Calculated properties

Q: What does DD-r2SCAN + one-dimensional multiphonon theory with HSE06 coupling give for a Co atom occupying a Ga lattice site (Co_Ga) in indium gallium zinc oxide InGaZnO4 (P2/m) (with its cations ordered, net spin 4 μB at charge 0 and 3 μB at charge -1) (remark: other routes probably dominate; such values missed their lab check badly, and real capture can be far faster)?
A: The direct multiphonon capture cross-section at 300 K (electron capture at charge 0) is 1.1e-18 cm² and the direct multiphonon capture cross-section at 300 K (hole capture at charge -1) is 6.8e-20 cm².

Q: What does HSE06 + one-dimensional multiphonon theory give for Fe in an interstitial position (Fe_i) in 4H-SiC (net spin 0 μB at charge +2 and 1 μB at charge +1, in a metastable form at charge +1) (remark: a lower electronic state was found; such values missed their lab check badly, and real capture can be far faster)?
A: The direct multiphonon capture cross-section at 300 K (hole capture at charge +1) is 4.8e-21 cm², the direct multiphonon capture cross-section at 150 K (hole capture at charge +1) is 5.4e-22 cm², the direct multiphonon capture cross-section at 450 K (hole capture at charge +1) is 2e-20 cm², the direct multiphonon capture coefficient at 300 K (hole capture at charge +1) is 4.4e-14 cm³/s and the activation energy of the capture cross-section near 300 K (hole capture at charge +1) is 0.09 eV.

Task: estimate the HISS + one-dimensional multiphonon theory with HSE06 coupling result for Al on Si's site next to Au on Si's site in diamond cubic Si (Fd-3m) (net spin 1 μB at charge -1 and 0 μB at charge -2) (remark: such values missed their lab check badly, and real capture can be far faster).
Answer: direct multiphonon capture cross-section at 300 K (electron capture at charge -1) 3.9e-17 cm²

Q: What does HSE06 + one-dimensional multiphonon theory give for Fe in an interstitial position (Fe_i) in beta-Si3N4 (net spin 3 μB at charge +1 and 2 μB at charge 0) (remark: other routes probably dominate; such values missed their lab check badly, and real capture can be far faster)?
A: The direct multiphonon capture cross-section at 300 K (electron capture at charge +1) is 6.3e-19 cm², the direct multiphonon capture cross-section at 150 K (electron capture at charge +1) is 1.1e-18 cm², the direct multiphonon capture cross-section at 450 K (electron capture at charge +1) is 5.1e-19 cm², the direct multiphonon capture coefficient at 300 K (electron capture at charge +1) is 8.7e-12 cm³/s and the activation energy of the capture cross-section near 300 K (electron capture at charge +1) is -0.02 eV.

Q: What does r2SCAN + one-dimensional multiphonon theory with HSE06 coupling give for a Te atom occupying an O lattice site (Te_O) in m-HfO2 (on the O site with 4 Hf neighbours at a mean 2.20 Å, net spin 1 μB at charge +3 and 0 μB at charge +2, in a metastable form at charge +2) (remark: it has rearranged away from the named sites; one charge is never the lowest (negative U); from an extrapolated curve; other routes probably dominate; such values missed their lab check badly, and real capture can be far faster)?
A: The direct multiphonon capture cross-section at 300 K (electron capture at charge +3) is 5.5e-20 cm².

Q: What does HISS + one-dimensional multiphonon theory with HSE06 coupling give for a Mn atom occupying a Ga lattice site (Mn_Ga) in β-Ga2O3 (on the Ga site with 6 O neighbours at a mean 2.00 Å, net spin 3 μB at charge +1 and 4 μB at charge 0) (remark: from an extrapolated curve; other routes probably dominate; depends on where the coupling is taken; such values missed their lab check badly, and real capture can be far faster)?
A: The direct multiphonon capture cross-section at 300 K (electron capture at charge +1) is 3.7e-19 cm².

Task: estimate the r2SCAN + one-dimensional multiphonon theory with HSE06 coupling result for Pt on Ga's site in wurtzite GaN (P63mc) (net spin 2 μB at charge +1 and 3 μB at charge 0) (remark: from an extrapolated curve; such values missed their lab check badly, and real capture can be far faster).
Answer: direct multiphonon capture cross-section at 300 K (hole capture at charge 0) 1.2e-16 cm²

Q: What does DD-r2SCAN + one-dimensional multiphonon theory with HSE06 coupling give for Ga on Si's site next to interstitial H in alpha-quartz SiO2 (P3221) (net spin 1 μB at charge +1 and 0 μB at charge 0) (remark: from an extrapolated curve; such values missed their lab check badly, and real capture can be far faster)?
A: The direct multiphonon capture cross-section at 300 K (hole capture at charge 0) is 8.3e-15 cm².